Compound  Space group  Case  Method  Remark  Result
short-circuited W(110)/Pca2_1-Hf$_{0.5}$Zr$_{0.5}$O$_2$(001)/W(110) heterostructure  -  8 cation planes thick, ordered alloy, bcc W strained to fit the film, abrupt single-domain model, polarization counted from cubic fluorite, with V in place of all the outermost cations and 1/2 O added for each outermost cation at its top interface, polarized toward the top interface  r2SCAN+rVV10  not checked against measurements; sensitive to spin  electric displacement D at the film center 64.5 μC cm⁻²
SiO$_2$ on the basal planes of 4H-SiC  -  C atom (bonded to 4 Si at 1.75 to 1.88 Å; 2.5 Å from the defect's centre; 1.6 Å into the 4H-SiC from the interface at the Si face (0001) of 4H-SiC) at a C dangling bond (backed by three Si, a C adatom over a second-layer C) with N in place of the C (charge 0; 0.3 Å into the amorphous SiO2 from the interface at the Si face (0001) of 4H-SiC) in a stack  PBEsol ΔSCF on HSE06 geometries  atoms' shifts narrowly missed their lab check; one small model of the interface; atoms move off their sites  C 1s core-level shift relative to the mean binding energy inside defect-free 4H-SiC -0.23 eV; C 1s ΔBE (initial-state part, ref. mean BE inside 4H-SiC without the defect) -0.29 eV; final-state (FS) part of the carbon 1s photoemission line shift from the interior average of the 4H-SiC in the absence of the defect 0.06 eV
interstitial O in the subsurface of Si/Ti-terminated Ti$_5$Si$_3$(0001)  -  the most weakly bound atom of an adsorbed layer of 10.4 O atoms/nm² (5 per cell), with the others left on the surface, most stable site 2.15 to 4.3 Å deep  r2SCAN+rVV10 on rescaled rev-vdW-DF2 geometries  the same calculation in rev-vdW-DF2 missed its lab check on pure metals; the slab may have a lower magnetic state; reference state: metastable, as a structure with one of the layer's atoms under the surface lies lower  ΔE relative to on-surface O -2.26 eV
iridium interstitial in amorphous TiB$_2$  -  relaxed from the largest voids, mean over sites  r2SCAN  this method missed its lab check; a learned potential made the glass; the glass settled further at some sites; an estimate, as the glass settled further at some sites; some hops end in hardly any well; single hops understate the barrier to diffusion  insertion energy at the transition state of the easiest hop, with respect to bulk Ir 1.03 eV
rock-salt magnesium monoxide  -  Ni$_{Mg}$ defect, in its lowest form at each charge  HSE06  not checked against measurements  trace of the relaxation volume tensor for q = -1, E$_F$ at the VBM 4.2 Å^3; relaxation volume ΔV$_{rel}$ of the -1 charge state, Fermi energy at the conduction band edge -6.2 Å^3
[Cd(C$_2$H$_7$O$_7$P$_2$)(H$_2$O)$_4$]⁺(aq) = [Cd(C$_2$H$_6$O$_7$P$_2$)(H$_2$O)$_4$](aq) + H⁺(aq)  -  ligand, in any protonation state: 1-hydroxyethane-1,1-diphosphonate  LC-ωPBE-D3(BJ)/SMD//B3LYP-D4 with no outer waters and a literature proton hydration energy  the same calculation in ωB97M-V/SMD missed its lab check; the method's mean absolute error on like measurements is 4.1 log units  pK_a at 25 °C -1.9
hydrogen-terminated Si(001)-2×1 surface, in-plane strain +3.0% (positive = tensile)  -  neutral S atom on Si's site, 2.51 nm² cell  r2SCAN+rVV10  this method missed its lab check; includes a rearrangement of the surface; may include the trapping of the dopant's carrier  layer-9-to-layer-2 segregation energy, negative values favour segregation -0.43 eV; E(layer 3, between dimer rows) − E(layer 9) 0.16 eV; E(layer 4, between dimer rows) − E(layer 9) 0.14 eV
Cu  Fm-3m  ordered alloy with Ag on 1 of 16 Cu sites, neutral Cu15Ag cell of symmetry Im-3m, in tension along [110], other stresses relaxed  r2SCAN  -  volumetric strain at a tensile strain of 1% 0.3 %; volumetric strain at a tensile strain of 2.5% 0.7 %; volumetric strain at a tensile strain of 5% 1.2 %; volumetric strain at a tensile strain of 6.2% 1.3 %; volumetric strain at a tensile strain of 7.5% 1.4 %; volumetric strain at a tensile strain of 8.1% 1.5 %
InGaZnO4  P2/m  Mg on Zn's site next to interstitial F, with its cations ordered, net spin 1 μB at charge 0 and 0 μB at charge -1  r2SCAN  the same atoms are lower as another defect; this method missed its lab check  acceptor level (-/0) above E$_v$ 0.17 eV; acceptor level (-/0) below E$_c$ 1.62 eV
Cl-doped 2H-MoS$_2$ (P63/mmc) with 2.08% of S sites substituted (7.7×10²⁰ cm⁻³)  -  bulk layered crystal, periodic array of neutral dopants, at the undoped r2SCAN+rVV10 lattice, site symmetry m, no spin-orbit coupling  TASK on r2SCAN+rVV10 geometries  not checked against measurements; another form is close in energy, and other methods may prefer it  percentage contribution of chlorine to the conduction band minimum (CBM) 0.9 %; exchange splitting of the conduction band minimum (minority minus majority spin) -0.001 eV
Si(111), with one OH on each top Si atom  -  ordered monolayer of the aminosilane C16H37NSi (O-H* + R-SiMe2(NMe2) → O-SiMe2R* + HNMe2, R = dodecyl)  BEEF-vdW on rev-vdW-DF2 geometries  not checked against measurements; a small difference, which magnifies errors  differential reaction energy per molecule from 2.23 to 2.61 molecules/nm² (negative = favorable) -1.5 eV
gas-phase dissociative electron attachment e⁻ + VO(OEt)3 → V(OEt)3 + O⁻  -  -  ωB97M-V//ωB97X-D3(BJ)  not checked against measurements  thermodynamic threshold energy at 0 K 4.34 eV
Pca2₁ ZrO$_2$ with 6.25% In on cation sites, compensated by vacancies on 1.56% of O sites  -  (111) film at +2% biaxial strain, one quasi-random Zr30In2O63 cell, uniform polarization reversal with oxygen crossing the cation planes, through Pbcm  LDA  the same calculation in r2SCAN+rVV10 missed its lab check; real films switch at far lower fields  E$_c$ (intrinsic, max. path slope, forward) 16.5 MV/cm; ideal coercive field from the steepest point of the switching energy profile, backward 17.8 MV/cm
F-covered amorphous SiO$_2$ (4.1 F atoms/nm²)  -  etch step (*O)2SiF2 + Cl(g) → (*O)SiClF2 + *O• (Cl• breaking the Si-O back bond, from the Si side), at a site where one Si atom starts bonded to F at 1.56, F at 1.58, O at 1.60, O at 1.61 Å, 1.45 nm² cell  r2SCAN+rVV10  this method missed its lab check on barriers; a lower path may exist; one patch of a glass that a learned potential made; one site of one small amorphous model; semilocal DFT tends to lower or remove radicals' barriers; the surface is metastable, as it has a lower form  intrinsic activation energy (relative to the adsorbed reactant) 1.63 eV; E$_b$,rev 0.32 eV; highest overall barrier between any state and a later state on the energy profile 1.63 eV
interstitial In near the interface of amorphous Al2O3 on amorphous InGa3Zn2O8  -  2.8 Å into the amorphous InGa3Zn2O8 from interface 1, bonded to 6 O at charge +3, bonded to 1 Ga + 3 O at charge +1  HSE06  one site in one model; one charge is only metastable; the glass itself may hold the carrier; includes a wider rearrangement of the stack; not converged with the cell's size; this method missed its lab check  +3/+2 trap level above the valence band edge of amorphous InGa$_3$Zn$_2$O$_8$ 2.98 eV; E$_{CBM}$(a-InGa$_3$Zn$_2$O$_8$) − ε(+3/+2) -0.12 eV; +3/+2 trap level above the valence band edge of amorphous Al$_2$O$_3$ 2.74 eV; E$_{CBM}$(a-Al$_2$O$_3$) − ε(+3/+2) 2.70 eV
a (101) superlattice of rutile TiO2 and ZrO2  -  1 and 3 cation planes in turn, stress-free, space group Pc, the ideal rutile cell's axes, single domain at 0 K and fixed strain  PBEsol  the same calculation in r2SCAN+rVV10 missed its lab check; the cell is polar, so this may be a frozen ferroelectric's response; undoped rutile TiO2 comes out much too soft  lowest eigenvalue of ε(0) 34.4; middle principal value of the diagonalised static permittivity tensor 41.9; largest principal static dielectric constant 45.9